DFT results

When CdSn2Te3 (100) [#139] (6.6 Å film) is calculated with HSE06, the calculated band gap is 0.00 eV.